{"formula": "monoclinic ScSbSeTe2", "sg": "C2/m", "xc": "HSE06+D3", "mean spacing of the layers [Å]": 10.12}
{"formula": "monoclinic ordered Hf0.6Zr0.4Se2", "sg": "C2/m", "xc": "HSE06+D3", "mean spacing of the layers [Å]": 6.323}
{"formula": "Hf2TiS5Se", "sg": "Cm", "xc": "HSE06+D3", "mean spacing of the layers [Å]": 6.021}
{"formula": "monoclinic SnPtSSe3", "sg": "Cm", "xc": "HSE06+D3", "mean spacing of the layers [Å]": 5.876}
{"formula": "monoclinic MgPbBr4", "sg": "P2/m", "xc": "HSE06+D3", "mean spacing of the layers [Å]": 6.434}
{"formula": "monoclinic ordered PtS0.75Se1.25", "sg": "Pm", "xc": "HSE06+D3", "mean spacing of the layers [Å]": 5.226}
{"formula": "TiSn4S8Se2", "sg": "C2/m", "xc": "r2SCAN+D3(BJ)", "mean spacing of the layers [Å]": 5.976}
{"formula": "monoclinic AsP5", "sg": "Cm", "xc": "HSE06+D3", "mean spacing of the layers [Å]": 5.327}